β-TeO₃, gold on the tellurium site, 25% Au by PBEsol+D3(BJ) -> total spin magnetic moment of the cell 1 μ_B, maximum atom-resolved spin moment 0.094 μ_B
In₂Cu₂AgNi in P3m1, no. 156, (112̄0) facet, 8.8 Å film by DFT-HSE06 -> D(E) averaged from about 0.2 eV below to about 0.2 eV above EF 0.342 states/eV per atom
ordered In₀.₈₇₅Ga₀.₁₂₅Se₀.₅S₀.₅ in P1, no. 1, neutral interstitial selenium, 32-atom cell, from the pure elements by OFR2 (remark: doubtful: it includes the strain energy of another functional's geometry) -> formation energy 0.8 eV
NaMoCl6 in R-3, neutral Na-on-Mo antisite, 32-atom cell by DFT-r2SCAN -> D(E) averaged from about 0.4 eV below to about 0.4 eV above EF 0.503 states/eV per atom, DOS spin polarization near EF -56.28 %, total spin magnetic moment of the cell 1.002 μ_B, maximum atom-resolved spin moment 0.290 μ_B
Ni2CuAl in I4/mmm, (100) surface, 5.6 Å film by DFT-PBEsol -> computed band-gap energy 0.0 eV
Ba₂SbSnP in P2₁/m, no. 11 by PET-OMat-S (machine-learned potential) (remark: doubtful: it relaxed to a cell whose proportions differ from the given one's by over 8%) -> volume 39 Å3/atom
inverse perovskite Ba₃SiO, (001) facet, 3.7 Å film by SG4 -> valence band maximum below the vacuum level 2.0 eV
Sr2CaGa2Ge2 in Immm, neutral Ca-on-Sr antisite, 35-atom cell, from the pure elements by PET-OMat-S (machine-learned potential) -> formation energy 0.0 eV